First-principles data

gas-phase reaction SnF3(OH) → SnF3 + OH / PBE0-D3(BJ) (remark: not checked against measurements) / enthalpy of bond dissociation at 298 K: 343.1 kJ/mol / entropy of reaction at 298 K and 1 bar: 140 J/(mol K)
gas-phase reaction SbMe2(OiPr) → SbMe2 + OiPr / PBE0-D3(BJ) (remark: not checked against measurements) / enthalpy of bond dissociation at 298 K: 282.4 kJ/mol / entropy of reaction at 298 K and 1 bar: 177 J/(mol K)
the gas-phase reaction TaMeCl4 → TaMeCl3 + Cl / PBE0-D3(BJ) / enthalpy of bond dissociation at 298 K: 373.2 kJ/mol / entropy of reaction at 298 K and 1 bar: 149 J/(mol K)
gas-phase reaction Pd(PF3)4 → Pd(PF3)3 + PF3 / ωB97M-V//PBE0-D3(BJ) (remark: not checked against measurements) / enthalpy of bond dissociation at 298 K: 78.8 kJ/mol / ΔG_rxn at 298 K and 1 bar: 15 kJ/mol / ΔG_rxn at 500 K and 1 bar: -30 kJ/mol / ΔG_rxn at 700 K and 1 bar: -75 kJ/mol
the gas-phase reaction ZrI → Zr + I / PBE0-D3(BJ) (remark: not checked against measurements; spin-orbit coupling is treated only roughly; a ground state's spin is unsure) / enthalpy of bond dissociation at 298 K: 348.8 kJ/mol / entropy of reaction at 298 K and 1 bar: 89 J/(mol K)
gas-phase reaction MoO2Cl2(NH3) → MoO2Cl2 + NH3 / PBE0-D3(BJ) (remark: this method missed its lab check) / enthalpy of bond dissociation at 298 K: 66.6 kJ/mol / entropy of reaction at 298 K and 1 bar: 142 J/(mol K)
gas-phase reaction TiF3Cl → TiF2Cl + F / ωB97M-V//PBE0-D3(BJ) / enthalpy of bond dissociation at 298 K: 528.0 kJ/mol / ΔG_rxn at 298 K and 1 bar: 483 kJ/mol / ΔG_rxn at 500 K and 1 bar: 453 kJ/mol / ΔG_rxn at 700 K and 1 bar: 423 kJ/mol
gas-phase reaction GaH → Ga + H / CCSD(T)//PBE0-D3(BJ) (remark: not checked against measurements) / enthalpy of bond dissociation at 298 K: 274.3 kJ/mol
gas-phase reaction Sb(NHMe)3 → Sb(NHMe)2 + NHMe / ωB97M(2)//PBE0-D3(BJ) (remark: not checked against measurements) / enthalpy of bond dissociation at 298 K: 264.9 kJ/mol
gas-phase reaction Hf(MeCp)(NH2)3 → Hf(MeCp)(NH2)2 + NH2 / CCSD(T)//PBE0-D3(BJ) (remark: not checked against measurements) / enthalpy of bond dissociation at 298 K: 425.7 kJ/mol
gas-phase reaction Nb(O)Et3 → Nb(O)Et2 + Et / ωB97M(2)//PBE0-D3(BJ) (remark: not checked against measurements) / enthalpy of bond dissociation at 298 K: 261.6 kJ/mol
the gas-phase reaction NbF4Cl → NbF4 + Cl / CCSD(T)//PBE0-D3(BJ) (remark: not checked against measurements) / enthalpy of bond dissociation at 298 K: 346.3 kJ/mol
gas-phase reaction TaF2(OH)3 → TaF(OH)3 + F / CCSD(T)//PBE0-D3(BJ) / enthalpy of bond dissociation at 298 K: 599.0 kJ/mol
gas-phase reaction VO(OH)3 → VO(OH)2 + OH / ωB97M-V//PBE0-D3(BJ) (remark: not checked against measurements; unsure, as CCSD(T) disagrees) / enthalpy of bond dissociation at 298 K: 375.7 kJ/mol / ΔG_rxn at 298 K and 1 bar: 325 kJ/mol / ΔG_rxn at 500 K and 1 bar: 291 kJ/mol / ΔG_rxn at 700 K and 1 bar: 258 kJ/mol
gas-phase reaction InH3(OMe2) → InH3 + Me2O / ωB97M(2)//PBE0-D3(BJ) (remark: this method missed its lab check) / enthalpy of bond dissociation at 298 K: 59.1 kJ/mol
gas-phase reaction IrCp(CO)(CNMe) → IrCp(CO) + CNMe, CNMe: methyl isocyanide / CCSD(T)//PBE0-D3(BJ) (remark: not checked against measurements; a ground state's spin is unsure) / enthalpy of bond dissociation at 298 K: 289.9 kJ/mol
gas-phase reaction BMe3(NH3) → BMe3 + NH3 / ωB97M(2)//PBE0-D3(BJ) (remark: this method missed its lab check) / enthalpy of bond dissociation at 298 K: 58.9 kJ/mol
gas-phase reaction SiCl3(acac) → SiCl3 + acac, acac: acetylacetonato / ωB97M(2)//PBE0-D3(BJ) (remark: not checked against measurements) / enthalpy of bond dissociation at 298 K: 410.4 kJ/mol
gas-phase reaction In(NH2)(NMe2)2 → In(NH2)(NMe2) + NMe2 / PBE0-D3(BJ) (remark: not checked against measurements) / enthalpy of bond dissociation at 298 K: 213.6 kJ/mol / entropy of reaction at 298 K and 1 bar: 172 J/(mol K)
gas-phase reaction Zr(NH2)3(NMe2) → Zr(NH2)2(NMe2) + NH2 / ωB97M-V//PBE0-D3(BJ) (remark: not checked against measurements) / enthalpy of bond dissociation at 298 K: 416.1 kJ/mol / ΔG_rxn at 298 K and 1 bar: 371 kJ/mol / ΔG_rxn at 500 K and 1 bar: 341 kJ/mol / ΔG_rxn at 700 K and 1 bar: 311 kJ/mol
the gas-phase reaction HfCl3(NEtMe) → HfCl2(NEtMe) + Cl / ωB97M(2)//PBE0-D3(BJ) (remark: not checked against measurements) / enthalpy of bond dissociation at 298 K: 513.6 kJ/mol
gas-phase reaction CrO2F2 → CrO2F + F / ωB97M-V//PBE0-D3(BJ) / enthalpy of bond dissociation at 298 K: 395.7 kJ/mol / ΔG_rxn at 298 K and 1 bar: 348 kJ/mol / ΔG_rxn at 500 K and 1 bar: 316 kJ/mol / ΔG_rxn at 700 K and 1 bar: 284 kJ/mol
the gas-phase reaction MoF5(OEt) → MoF5 + OEt / ωB97M(2)//PBE0-D3(BJ) (remark: not checked against measurements) / enthalpy of bond dissociation at 298 K: 278.2 kJ/mol
the gas-phase reaction LiEt → Li + Et / r2SCAN-D4//PBE0-D3(BJ) (remark: not checked against measurements) / enthalpy of bond dissociation at 298 K: 139.1 kJ/mol